Simulation summary

rhombohedral Mg₄Rh₂AgAu [R3̄m] by r2SCAN meta-GGA → electronic density of states at the Fermi level N(E_F) 0.43 per eV per atom
Ba2Pd3Cu [R-3m] by r2SCAN meta-GGA → electronic density of states at the Fermi level N(E_F) 0.50 per eV per atom
hexagonal Co₇Ge₄ [P6̄m2] by r2SCAN meta-GGA → electronic density of states at the Fermi level N(E_F) 0.64 per eV per atom
TiW2Se2S4 [P3m1] by r2SCAN+rVV10 → electronic density of states at the Fermi level N(E_F) 0.070 per eV per atom